Formula & Space group & Case & Functional & Remark & Surface energy [J/m2] \\
\hline
Co2Ga2Ge & P-3m1 & (10-10) surface, 10.2 Å film & HISS+SOC & doubtful: it includes the strain energy of another functional's geometry & 1.87 \\
calcium peroxide & Pna2₁ & (010) surface plane, 7.2 Å thin film & r2SCAN & - & 1.35 \\
SnSi3CGe3 & R3m & (11-20) surface, 7.6 Å film & r2SCAN & - & 1.28 \\
W₇Ni₆ & R3̄m & (101̄1) surface plane, 12.2 Å thin film & HSE06 & doubtful: it includes the strain energy of another functional's geometry & 3.18 \\
SrAg₂GeS₄ & Pmn2₁ & (010) surface plane, 13.0 Å thin film & r2SCAN & - & 0.23 \\
Ru4RhPt3 & P4mm & (110) surface, 5.7 Å film & PET-OMAD-S (machine-learned potential) & - & 2.79 \\
Mg₂Zn₃S₂Te₃ & R3m & (112̄0) surface plane, 6.3 Å thin film & PBEsol & - & 0.35 \\
ScRuNiZn & F-43m & (110) surface, 4.3 Å film & PBEsol & - & 1.54 \\
Ti5Ni3 & P4/mmm & (110) surface, 8.4 Å film & PBEsol & - & 2.04 \\
PdNi₄Cu₄ & I4/mmm & (001) surface plane, 5.3 Å thin film & r2SCAN & - & 2.05 \\
Sr3Ga2O6 & I4/mmm & (101) surface, 7.6 Å film & SevenNet-l3i5 (machine-learned potential) & - & 0.73 \\
Sr₂ZnPBi & Cmc2₁ & (100) surface plane, 8.8 Å thin film & HSE06 & doubtful: it includes the strain energy of another functional's geometry & 0.61 \\